zinc-blende ZnS [F-43m], v_Zn-v_S, charge -2, atom: Zn with 4 S at 2.26 to 2.38 Å, 3.7 Å from the defect by PBEsol ΔSCF on r2SCAN geometries (remark: such values missed their lab check, which had only other elements) -> Zn 2p BE shift vs. pristine crystal -0.87 eV
amorphous In-Zn oxide (In:Zn = 1:3), Zn atom (neighbours O at 1.98, 1.99 and 2.08 Å; H at 1.58 Å; nearest metal Zn at 3.00 Å; 1.58 Å from the defect) at an O vacancy holding one H (charge -1; as H on metal; the missing O was bonded to 2 In and 2 Zn; nearest metals Zn at 2.1 Å, In at 2.2 Å, In at 2.3 Å, Zn at 2.8 Å and Zn at 3.0 Å) by HSE06 ΔSCF on r2SCAN geometries (remark: not checked against measurements; a learned potential made the glass; it may ionize in a larger cell; metals trap two of the electrons, and in HSE06 such forms are almost never as stable as charge +1; without the cell's charged background, about 0.2 eV higher per unit of positive charge) -> Zn 2p core-level shift (CLS) from the mean Zn binding energy in the pristine film 0.03 eV